First-principles data

* hydrogen-terminated silicon (100) (2×1, one hydrogen per dimer atom) compared to amorphous SiO2 with 4.1 OH groups per square nanometer, initial uptake of HfCl4 after the inhibitor trimethoxy(propyl)silane (100 Pa; a layer with a one-molecule gap in each cell wherever it stays), precursor supplied at 10 Pa: transition-state theory on HSE06-D3(BJ)//r2SCAN+rVV10 (no better than guessing on published processes) (remark: r2SCAN+rVV10 missed its lab check on sticking probabilities; first steps on ideal surfaces, not a film's selectivity; one patch of a glass that a learned potential made; the limits are for a further step that takes 1 s or no time; the slab has a lower form; this approach missed its lab check on selectivity) decadic logarithm of the rate of uptake on H-terminated Si normalised to that on SiO2 (lower bound, 150 °C) -16.5, decadic logarithm of the rate of uptake on H-terminated Si normalised to that on SiO2 (lower bound, 250 °C) -14.2, decadic logarithm of the rate of uptake on H-terminated Si normalised to that on SiO2 (lower bound, 350 °C) -12.5, upper-bound log10 relative uptake rate on H-passivated Si with respect to SiO2 at 150 °C -10.7, upper-bound log10 relative uptake rate on H-passivated Si with respect to SiO2 at 250 °C -9.5, upper-bound log10 relative uptake rate on H-passivated Si with respect to SiO2 at 350 °C -8.6